- Tl2CdGeBr6 (R3): r2SCAN+rVV10 splitting of the top two valence bands 0.81 eV
- LaPtAgSn2 (P4/nmm): r²SCAN silver 4d occupation number per atom 9.8, centroid of the occupied Ag 4d PDOS (EF = 0) -5.07 eV, tin 5s occupation number per atom 1.4, centroid of the occupied Sn 5s PDOS (EF = 0) -7.80 eV, tin 5p occupation number per atom 2.9, centroid of the occupied Sn 5p PDOS (EF = 0) -3.03 eV